Simulation summary

compound; symmetry; method; absorption cross section per particle volume (C_abs/V) for a small sphere immersed in water, 400 to 700 nm [μm²/μm³]; absorption cross section per particle volume (C_abs/V) for a small sphere immersed in water, 700 to 1350 nm [μm²/μm³]
Mg2Ir3Ge; R-3m; r²SCAN; 15; 4.4
Nb4ZnGeC2; P-6m2; r²SCAN; 13; 5.1